bare W(110) versus amorphous Si3N4 with 4.3 NH2 and 4.3 NH per nm², initial uptake of bis(diethylamino)silane after the inhibitor aniline (100 Pa; a full layer wherever it stays), precursor at 10 Pa by transition-state theory on rev-vdW-DF2//r²SCAN+rVV10 (no better than guessing on published processes) (remark: this method missed its lab check on sticking probabilities; first steps on ideal surfaces, not a film's selectivity; one patch of a glass that a learned potential made; the slab has a lower form; this approach missed its lab check on selectivity; uptake on W(110) may be too high) -> log10 of the W(110)/Si3N4 uptake rate ratio at 150 °C 13.5, log10 of the W(110)/Si3N4 uptake rate ratio at 250 °C 12.4, log10 of the W(110)/Si3N4 uptake rate ratio at 350 °C 11.6